We ran r2SCAN meta-GGA on Cu5NiRh (Cm, monoclinic) and found that its volume is 11.7 Å³ per atom.

When Pd8TeSe (C2, monoclinic) (+1% (001) biaxial strain) is calculated with r2SCAN meta-GGA, the density of states within about 0.2 eV of the Fermi level is 0.639 states/eV per atom, the energy relative to the unstrained cell is 0.501 meV/atom and the mean in-plane stress, positive in tension is 0.548 GPa.

When InSbTe3 (Cmm2, orthorhombic) is calculated with vdW-DF-C09 (remark: doubtful: it includes the strain energy of another functional's geometry), the energy of formation is -0.17 eV per atom.

When SnSc2MgO6 (P-6m2, hexagonal) is calculated with DFT (PBEsol), the hole mass (harmonic mean over directions) is 1.201 m_e.

When Ga4P3Bi (I-42m, tetragonal) is calculated with DFT (PBEsol), the bulk modulus is 70 GPa.

When Pb2KRbP2 (P3m1, trigonal) (cell parameters taken from RbKPb2As2) is calculated with HSE06 hybrid DFT, the mean distance to the nearest neighbour is 2.952 Å and the mean distance from the P site to its 3 nearest neighbours is 2.789 Å.

When ZnNi2Ti (P4/mmm, tetragonal) is calculated with HSE06 hybrid DFT, the lowest optical phonon at the zone centre (negative if imaginary) is 153.7 cm⁻¹.

When CuIr5 (P4/mmm, tetragonal) (cell parameters taken from Ni5Cu) is calculated with EV93, the calculated band gap is 0.00 eV.

In the lab, ReMnSr2O6 (double perovskite, P21/c) at ambient pressure shows a saturation moment per atom of 0.28 μB (4.2 K, at 5 T). We ran DFT (PBEsol) on ReMnSr2O6 (Fm-3m, cubic) (at 16 GPa) (remark: doubtful) and found that its net moment is 0.01 μB per atom.

When MgTiCl6 (R-3) is calculated with SevenNet-l3i5 (machine-learned potential), the energy of formation is -1.61 eV per atom.

When ZnSnSeTe (P6_3mc, hexagonal) is calculated with r2SCANh, the calculated band gap is 1.09 eV.

We ran PBEsol+SOC on Pt3PdCo4 (P-6m2, hexagonal) (cell parameters taken from Co4Ni3Pd) and found that its density of states within about 0.2 eV of the Fermi level is 0.881 states/eV per atom, its largest spin moment on one atom is 1.717 μB and its largest orbital moment on one atom, in size is 0.054 μB.

We ran PET-OMat-S (machine-learned potential) on NiPd3 (P4/nmm) and found that its lowest optical phonon at the zone centre (negative if imaginary) is 55.84 cm⁻¹.

When Ti5NbIr6 (Immm) is calculated with DFT (PBEsol), the lowest optical phonon at the zone centre (negative if imaginary) is 64.88 cm⁻¹.

As measured, Pd3Fe (Cu3Au type, Pm-3m) has a saturation moment per atom of 1 μB (approximate value). We ran PBEsol+SOC on Pd3Fe (I4/mmm, tetragonal) and found that its net moment is 1.00 μB per atom.

We ran DFT (PBEsol) on double perovskite WCdBa2O6 (Fm-3m, cubic) and found that its volume is 14.5 Å³ per atom.